Calculations on near-interface O vacancy in Al2O3/Si(001) (2.8 Å into the amorphous Al2O3 from interface 1, the upper (001) face of Si against Al2O3, total charge 0, reaction: the O vacancy + H2 → 2 H on its cations) with r2SCAN + transition-state theory with a kT/h prefactor (remark: one path at one site in one model; not checked against measurements) yield a log10 of the zero-point-corrected forward rate per second (at 125 °C) of 4.5, a log10 of the zero-point-corrected forward rate per second (at 400 °C) of 8.2, a log10 of the zero-point-corrected reverse rate per second (at 125 °C) of -10.0 and a log10 of the zero-point-corrected reverse rate per second (at 400 °C) of -0.4. Calculations on a dangling bond on a Si atom with two Si-Ge bonds and one Si-Si bond near the interface of a HfO2/SiO2 gate stack on Si0.75Ge0.25(001) pseudomorphically strained to Si (0.6 Å into the Si0.75Ge0.25 from interface 4, the lower (001) face of Si0.75Ge0.25 against SiO2, total charge 0, reaction: Si-H + H2O → Si-OH + H2) with RPBE + transition-state theory with a kT/h prefactor (remark: one path at one site in one model; not checked against measurements) yield a log10 of the zero-point-corrected forward rate per second (at 125 °C) of -4.4, a log10 of the zero-point-corrected forward rate per second (at 400 °C) of 2.9, a log10 of the zero-point-corrected reverse rate per second (at 125 °C) of -6.6 and a log10 of the zero-point-corrected reverse rate per second (at 400 °C) of 1.6. With HSE06 + transition-state theory with a kT/h prefactor, we obtain for a Si dangling bond (backed by three Si, a centre of the Pb family) near the interface of SiO2/Si0.75Ge0.25(110) interface with the Si0.75Ge0.25 strained to Si (0.7 Å into the Si0.75Ge0.25 from interface 2, total charge 0, reaction: Si-H + HF → Si-F + H2) (remark: one path at one site in one model; an end point may not be fully relaxed; the path dips below its start; not checked against measurements) a log10 of the zero-point-corrected forward rate per second (at 125 °C) of -3.6 and a log10 of the zero-point-corrected forward rate per second (at 400 °C) of 3.4. With RPBE + transition-state theory with a kT/h prefactor, we obtain for a Si dangling bond with two C back-bonds and one N back-bond near the nitridated SiO2/4H-SiC(11-20) interface (0.6 Å into the 4H-SiC from interface 1, total charge 0, reaction: Si• + H2O → Si-OH + H) (remark: one path at one site in one model; the bonds that change differ from those named; the reactants have a lower arrangement; not checked against measurements) a log10 of the zero-point-corrected forward rate per second (at 125 °C) of 5.7 and a log10 of the zero-point-corrected forward rate per second (at 400 °C) of 8.9. Calculations on an As dangling bond (backed by two Ga and one Al) near the interface of Al2O3 on As-terminated GaAs(001) (1.0 Å into the GaAs from interface 2, the lower As-terminated (001) face of GaAs against Al2O3, total charge 0, reaction: As-H + H′2 → As-H′ + HH′) with r2SCAN + transition-state theory with a kT/h prefactor (remark: one path at one site in one model; not checked against measurements) yield a log10 of the zero-point-corrected forward rate per second (at 125 °C) of -5.9, a log10 of the zero-point-corrected forward rate per second (at 400 °C) of 2.0, a log10 of the zero-point-corrected reverse rate per second (at 125 °C) of -8.0 and a log10 of the zero-point-corrected reverse rate per second (at 400 °C) of 0.8. With r2SCAN+rVV10 + transition-state theory with a kT/h prefactor, we obtain for a near-interface Ge dangling bond backed by three Ge, SiO2 on Ge(001) (1.1 Å into the Ge from interface 2, total charge 0, reaction: Ge• + H2O → Ge-OH + H) (remark: one path at one site in one model; the released atom ends up bonded, not free; a higher saddle may be missing; not checked against measurements) a log10 of the zero-point-corrected forward rate per second (at 125 °C) of -6.9, a log10 of the zero-point-corrected forward rate per second (at 400 °C) of 1.4, a log10 of the zero-point-corrected reverse rate per second (at 125 °C) of 4.9 and a log10 of the zero-point-corrected reverse rate per second (at 400 °C) of 8.4. With r2SCAN+rVV10 + transition-state theory with a kT/h prefactor, we obtain for a threefold-coordinated Ge with two O and one Ge neighbours and an unpaired dangling bond, near the GeO2/Ge(001) interface (model 2) (1.1 Å into the amorphous GeO2 from interface 1, total charge 0, reaction: Ge-H + H2O → Ge-OH + H2) (remark: one path at one site in one model; an end point may not be fully relaxed; not checked against measurements) a log10 of the zero-point-corrected forward rate per second (at 125 °C) of -5.1, a log10 of the zero-point-corrected forward rate per second (at 400 °C) of 2.5, a log10 of the zero-point-corrected reverse rate per second (at 125 °C) of -2.2 and a log10 of the zero-point-corrected reverse rate per second (at 400 °C) of 4.2. Calculations on a Si dangling bond (backed by three O) near the interface of SiO2 on Si(110) (4.3 Å into the amorphous SiO2 from interface 2, total charge 0, reaction: Si-H + H′2 → Si-H′ + HH′) with HSE06 + transition-state theory with a kT/h prefactor (remark: one path at one site in one model; a doubtful saddle; an unconfirmed saddle; this method missed its lab check) yield a log10 of the zero-point-corrected forward rate per second (at 125 °C) of -18.4, a log10 of the zero-point-corrected forward rate per second (at 400 °C) of -5.4, a log10 of the zero-point-corrected reverse rate per second (at 125 °C) of -19.7 and a log10 of the zero-point-corrected reverse rate per second (at 400 °C) of -6.1. Calculations on a regular silicon–oxygen bond near the interface of SiO2 on the polar faces of GaN (1.4 Å into the amorphous SiO2 from interface 2, the N face, (000-1), of GaN against SiO2, total charge 0, reaction: Si-O + H2 → Si-H + H-O) with r2SCAN+rVV10 + transition-state theory with a kT/h prefactor (remark: one path at one site in one model; the bonds that change differ from those named; may include a change elsewhere in the stack; not checked against measurements) yield a log10 of the zero-point-corrected forward rate per second (at 125 °C) of -26.3, a log10 of the zero-point-corrected forward rate per second (at 400 °C) of -10.0, a log10 of the zero-point-corrected reverse rate per second (at 125 °C) of -1.4 and a log10 of the zero-point-corrected reverse rate per second (at 400 °C) of 4.7. With HSE06 + transition-state theory with a kT/h prefactor, we obtain for a Ge dangling bond (backed by two Si and one Ge) near the interface of SiO2 on relaxed Si0.5Ge0.5(001) (0.5 Å into the Si0.5Ge0.5 from interface 2, total charge 0, reaction: Ge-H + HF → Ge-F + H2) (remark: one path at one site in one model; not checked against measurements) a log10 of the zero-point-corrected forward rate per second (at 125 °C) of -5.1 and a log10 of the zero-point-corrected forward rate per second (at 400 °C) of 2.5. Calculations on an O vacancy near the interface of HfO2/SiO2 on Si(110) (0.5 Å into the amorphous SiO2 from interface 1, the upper (110) face of Si against SiO2, total charge 0, reaction: Si-Si + H2O → Si-OH + H-Si) with HSE06 + transition-state theory with a kT/h prefactor (remark: one path at one site in one model; more than one step, with one saddle converged; not checked against measurements) yield a log10 of the zero-point-corrected forward rate per second (at 125 °C) of -24.5, a log10 of the zero-point-corrected forward rate per second (at 400 °C) of -9.0, a log10 of the zero-point-corrected reverse rate per second (at 125 °C) of -33.7 and a log10 of the zero-point-corrected reverse rate per second (at 400 °C) of -14.4. With r2SCAN + transition-state theory with a kT/h prefactor, we obtain for a regular near-interface Hf-O bond for (100)-oriented orthorhombic Hf0.5Zr0.5O2 on amorphous SiO2 (0.2 Å into the orthorhombic Hf0.5Zr0.5O2 from interface 1, total charge 0, reaction: among the atoms of Hf-O + HF, a step that breaks Zr-O, Hf-O, Hf-O, Hf-O, Si-O and F-H and forms Zr-O, Hf-O, Hf-O, Si-F and O-H) (remark: one path at one site in one model; a more direct path may be much lower; an end point may not be fully relaxed; not checked against measurements) a log10 of the zero-point-corrected forward rate per second (at 125 °C) of -4.8 and a log10 of the zero-point-corrected forward rate per second (at 400 °C) of 2.7. Calculations on an O vacancy near the interface of Al2O3 on cation-terminated In0.5Ga0.5As(001) (2.0 Å into the amorphous Al2O3 from interface 1, the upper cation-terminated (001) face of In0.5Ga0.5As against Al2O3, total charge +2, reaction: H in the O vacancy + H on a nearby anion → the vacancy + H2) with r2SCAN + transition-state theory with a kT/h prefactor (remark: one path at one site in one model; not checked against measurements) yield a log10 of the zero-point-corrected forward rate per second (at 125 °C) of -4.4, a log10 of the zero-point-corrected forward rate per second (at 400 °C) of 2.9, a log10 of the zero-point-corrected reverse rate per second (at 125 °C) of 0.4 and a log10 of the zero-point-corrected reverse rate per second (at 400 °C) of 5.7. Calculations on a Si dangling bond back-bonded to three N atoms near the interface of Si3N4 on the polar faces of Al0.25Ga0.75N (5.1 Å into the amorphous Si3N4 from interface 2, the N face, (000-1), of Al0.25Ga0.75N against Si3N4, total charge 0, reaction: Si-H → bare Si + H on a nearby anion) with HSE06 + transition-state theory with a kT/h prefactor (remark: one path at one site in one model; not checked against measurements) yield a log10 of the zero-point-corrected forward rate per second (at 125 °C) of -12.8, a log10 of the zero-point-corrected forward rate per second (at 400 °C) of -2.1, a log10 of the zero-point-corrected reverse rate per second (at 125 °C) of 6.1 and a log10 of the zero-point-corrected reverse rate per second (at 400 °C) of 9.1. With r2SCAN+rVV10 + transition-state theory with a kT/h prefactor, we obtain for V_O near the a-Al2O3/a-SiO2 interface (0.9 Å into the amorphous SiO2 from interface 1, total charge 0, reaction: Si-Si + HF → Si-F + H-Si) (remark: one path at one site in one model; not checked against measurements) a log10 of the zero-point-corrected forward rate per second (at 125 °C) of -8.2, a log10 of the zero-point-corrected forward rate per second (at 400 °C) of 0.7, a log10 of the zero-point-corrected reverse rate per second (at 125 °C) of -9.2 and a log10 of the zero-point-corrected reverse rate per second (at 400 °C) of 0.1. With HISS + transition-state theory with a kT/h prefactor, we obtain for an O vacancy near the SiO2/polar-Al0.25Ga0.75N interfaces (3.0 Å into the amorphous SiO2 from interface 1, the metal face, (0001), of Al0.25Ga0.75N against SiO2, total charge +1, reaction: Si-H-Si → Si-Si + H on a nearby anion) (remark: one path at one site in one model; not checked against measurements) a log10 of the zero-point-corrected forward rate per second (at 125 °C) of -13.1, a log10 of the zero-point-corrected forward rate per second (at 400 °C) of -2.2, a log10 of the zero-point-corrected reverse rate per second (at 125 °C) of -6.2 and a log10 of the zero-point-corrected reverse rate per second (at 400 °C) of 1.8.